| crystal | system | method | remark | result |
|---|---|---|---|---|
| non-crystalline InGaZnO4 formed by cooling at 3 kelvin per picosecond | O atom (bonded to 2 In and 2 Ga at 1.81 to 2.29 Å), non-defective cell, melt-quench realization 8 | DFT (r2SCAN) | such values missed their lab check; a learned potential made the glass | ¹⁷O C_Q -2.12 MHz; electric field gradient asymmetry parameter 0.87 |
| amorphous InGaZnO_x (In/Ga/Zn molar ratio 10/1/1) | O atom (bonded to 3 In; 2.63 Å from the defect) at interstitial H (charge -1; as H on metal; nearest metals In at 1.9 Å, In at 1.9 Å, In at 2.4 Å, Zn at 2.7 Å and In at 3.0 Å) | LAK on r²SCAN geometries | such values missed their lab check; a learned potential made the glass; usually not the lowest form at this charge | ¹⁷O C_Q 4.19 MHz |
| amorphous InGaZnO_x (In/Ga/Zn molar ratio 2/2/1) | O atom (bonded to 3 In at 2.05 to 2.12 Å), non-defective cell, melt-quench realization 8 | DFT (r2SCAN) | such values missed their lab check; a learned potential made the glass | ¹⁷O C_Q -3.21 MHz; electric field gradient asymmetry parameter 0.78 |
| amorphous InGaZnO_x (In/Ga/Zn molar ratio 3/1/2) | O atom (bonded to 2 In and 2 Zn; 3.07 Å from the defect) at an O vacancy holding two H (charge 0; as two H on metals; the missing O was bonded to 1 In, 1 Ga and 2 Zn; nearest metals Zn at 1.9 Å, Ga at 1.9 Å, Zn at 2.2 Å, In at 2.8 Å and Ga at 3.4 Å) | DFT (r2SCAN) | such values missed their lab check; a learned potential made the glass | ¹⁷O C_Q -1.54 MHz; electric field gradient asymmetry parameter 0.45 |
| amorphous In-Ga-Zn oxide (In:Ga:Zn = 4:2:3) | O atom (bonded to 3 In at 2.08 to 2.09 Å), defect-free, quenched sample 5 | LAK on r²SCAN geometries | such values missed their lab check; a learned potential made the glass | ¹⁷O C_Q 4.59 MHz |
| amorphous indium-gallium oxide (3:1 In:Ga) | O atom (bonded to 2 In and 2 Ga; 3.73 Å from the defect) at interstitial H (charge +1; as a hydroxyl; nearest metals Ga at 2.4 Å, In at 2.5 Å, Ga at 2.5 Å, In at 2.6 Å and In at 3.3 Å) | HSE06 on r²SCAN geometries | such values missed their lab check; a learned potential made the glass; the sign means little, as η is near 1 | ¹⁷O C_Q 2.59 MHz |
| amorphous InGaZnO_x (In/Ga/Zn molar ratio 2/1/1) | O atom (bonded to 2 In and 2 Zn at 1.95 to 2.30 Å), non-defective cell, melt-quench realization 4 | DFT (r2SCAN) | such values missed their lab check; a learned potential made the glass | ¹⁷O C_Q 2.37 MHz; electric field gradient asymmetry parameter 0.48 |